First-principles data

- hexagonal ordered Hf0.5Zr0.5 [P-6m2], -3% biaxial strain in the (0001) plane: GGA-PBEsol cell parameter a 3.076 Å, cell length c 5.174 Å
- trigonal lithium titanium sulfide LiTi3S6 [P-3m1], lead replacing titanium (site 2 of 2), 1 in every 9 substituted: PBE+D3(BJ) cell parameter a 3.427 Å, cell length c 17.15 Å, avg. dopant–NN distance (6 neighbors) 2.674 Å, relative change in volume per atom 3.810 %
- monoclinic ordered AlP0.2As0.8 [Cm]: GGA-PBE cell parameter a 6.965 Å, b 4.022 Å, cell length c 16.57 Å
- ilmenite-type MnNiO3 [R-3]: GGA-PBE (remark: not the ground state) cell parameter a 4.959 Å, cell length c 13.65 Å, ρ 5.537 g cm⁻³, mean distance to the closest neighbouring atom 1.936 Å, minimum interatomic distance 1.918 Å; vs measured: a = 4.905 Å (ilmenite, 298 K)